First-principles data

Ta₂Se₃ [P2₁/m], +0.5% uniaxial strain along [100]
functional: TPSS
density of states within about 0.2 eV of the Fermi energy: 0.425 states/eV per atom

CsNaOsO₄ [I4̄], +2% uniaxial strain along [001]
functional: HSE06
atomic volume: 24 Å^3/atom

CsCoS₂ [R3m], on the lattice of CsIrS2
functional: r2SCAN+rVV10
hole effective mass (harmonic mean over directions): 2.376 m_e

Ni₂AgIn₄ [R3̄m]
functional: BEEF-vdW
theoretical energy band gap: 0.0 eV